Calculated properties

Si(001)-(2×1):H surface with SB steps of the rebonded type, bare only at the reaction site, reaction Si3H8(g) → Si3H7* + H* (dissociative adsorption) at two neighbouring rebonded atoms at a step's foot (bare Si and bare Si), surface supercell of 4.73 nm² by r2SCAN+rVV10 (remark: not checked against measurements) -> pre-reaction adsorption energy, negative when bound -0.61 eV, overall reaction energy, from the separated reactants to the product -2.74 eV